Simulation summary

BiPb2Sr2As2Cl3 (Cm) by DFT-HSE06 (remark: doubtful: it includes the strain energy of another functional's geometry) -> E_mix (ref. Sr2Pb2As3Cl3 and Sr2Pb2Bi3Cl3, both Cm) -9.381 meV atom⁻¹
Bi2Pb2Sr2AsCl3 (Cm) by DFT-HSE06 (remark: doubtful: it includes the strain energy of another functional's geometry) -> E_mix (ref. Sr2Pb2As3Cl3 and Sr2Pb2Bi3Cl3, both Cm) -6.590 meV atom⁻¹